Simulation summary

[r2SCAN+rVV10] VS3 (vanadium sulfide) [P21/m]: free path beyond which half of the heat is carried at 300 K by the Boltzmann equation in r2SCAN = 29.6 nm, share of the heat-carrying phonons' scattering that is by four-phonon collisions at 300 K by the Boltzmann equation in r2SCAN = 13.2 %
[r2SCAN] CsTlZnSiTe4 [C2/c]: free path beyond which half of the heat is carried at 300 K by the Boltzmann equation in r2SCAN = 3.2 nm, share of the heat-carrying phonons' scattering that is by four-phonon collisions at 300 K by the Boltzmann equation in r2SCAN = 27.4 %
[r2SCAN+rVV10] ZnCo2Se4 (zinc cobalt selenide) [P3m1]: free path beyond which half of the heat is carried at 300 K by the Boltzmann equation in r2SCAN = 22.4 nm, share of the heat-carrying phonons' scattering that is by four-phonon collisions at 300 K by the Boltzmann equation in r2SCAN = 19.0 %
[r2SCAN+rVV10] GaIrSe3 (gallium iridium selenide) [P-3m1]: free path beyond which half of the heat is carried at 300 K by the Boltzmann equation in r2SCAN = 94.3 nm, share of the heat-carrying phonons' scattering that is by four-phonon collisions at 300 K by the Boltzmann equation in r2SCAN = 6.0 %
[r2SCAN] TaPtAl [Cmcm]: free path beyond which half of the heat is carried at 300 K by the Boltzmann equation in r2SCAN = 40.6 nm, share of the heat-carrying phonons' scattering that is by four-phonon collisions at 300 K by the Boltzmann equation in r2SCAN = 13.2 %
[r2SCAN+rVV10] NbRhGe (niobium rhodium germanide) [P-62m]: free path beyond which half of the heat is carried at 300 K by the Boltzmann equation in r2SCAN = 29.9 nm, share of the heat-carrying phonons' scattering that is by four-phonon collisions at 300 K by the Boltzmann equation in r2SCAN = 4.4 %